According to PET-MAD corrected by r2SCAN, by classical dynamics, Cu<sub>8</sub>P<sub>2</sub>S<sub>5</sub> in Cm (element: Cu, temperature: 600, vacancies: 0) has a logarithm of the copper tracer diffusion coefficient D* (or its upper limit) in the pristine crystal at 600 K of -5.81 log₁₀ of cm²/s, a log₁₀ Cu-ion conductivity (or upper bound) of the defect-free crystal at 600 K from MD with a DFT-corrected potential of -1.67 S/cm and an activation energy of copper self-diffusion in the defect-free crystal from molecular dynamics with a DFT-corrected interatomic potential of 0.33 eV. According to PET-OMat corrected by r2SCAN, by classical dynamics, Sr<sub>3</sub>Cu<sub>3</sub>Mn<sub>2</sub>O<sub>4</sub>S<sub>3</sub> in Pmm2 (element: Cu, temperature: 600, vacancies: 0) has a logarithm of the copper tracer diffusion coefficient D* (or its upper limit) in the pristine crystal at 600 K of -5.15 log₁₀ of cm²/s and an activation energy of copper self-diffusion in the defect-free crystal from molecular dynamics with a DFT-corrected interatomic potential of 0.16 eV. At the PET-MAD corrected by r2SCAN+rVV10, by classical dynamics level, tetragonal chalcocite (copper(I) sulfide) (element: Cu, temperature: 600, vacancies: 0) shows a logarithm of the copper tracer diffusion coefficient D* (or its upper limit) in the pristine crystal at 600 K of -4.95 log₁₀ of cm²/s, a log₁₀ Cu-ion conductivity (or upper bound) of the defect-free crystal at 600 K from MD with a DFT-corrected potential of 0.66 S/cm and an activation energy of copper self-diffusion in the defect-free crystal from molecular dynamics with a DFT-corrected interatomic potential of 0.17 eV. At the PET-MAD corrected by r2SCAN, by classical dynamics level, NaCu5S3 in P6322 (remark: an upper limit) shows a logarithm of the copper tracer diffusion coefficient D* (or its upper limit) in the pristine crystal at 600 K of -9.13 log₁₀ of cm²/s. According to PET-MAD corrected by r2SCAN, by classical dynamics, Cu<sub>15</sub>Se<sub>8</sub> in Pmn2<sub>1</sub> (element: Cu, temperature: 600, vacancies: 0) has a logarithm of the copper tracer diffusion coefficient D* (or its upper limit) in the pristine crystal at 600 K of -5.12 log₁₀ of cm²/s. At the PET-MAD corrected by r2SCAN, by classical dynamics level, CuZrNS in R-3m (element: Cu, temperature: 600, vacancies: 0) shows a logarithm of the copper tracer diffusion coefficient D* (or its upper limit) in the pristine crystal at 600 K of -5.33 log₁₀ of cm²/s and an activation energy of copper self-diffusion in the defect-free crystal from molecular dynamics with a DFT-corrected interatomic potential of 0.17 eV.